Simulation summary

With r2SCAN+rVV10, we obtain for Ge8MnSn3Te12 in Cm a shear modulus of 22 GPa and a Young's modulus of 54 GPa.
Calculations on Hf6NiBi2 intermetallic in P-62m with r2SCAN meta-GGA yield a shear modulus of 66 GPa and a Young's modulus of 168 GPa.
Calculations on ScZr2Sb in I-4 with r2SCAN+rVV10 yield a shear modulus of 48 GPa and a Young's modulus of 124 GPa.
Calculations on Sb2Se3 in P21/c with r2SCAN+rVV10 yield a shear modulus of 14 GPa and a Young's modulus of 34 GPa.